First-principles data

According to HSE06 hybrid DFT, BaSr2RuSb2O6 (P3m1) (remark: doubtful: it includes the strain energy of another functional's geometry) has an energy of mixing from Ba3RuSb2O6 and Sr3RuSb2O6 in the P-3m1 structure of 1.533 meV/atom.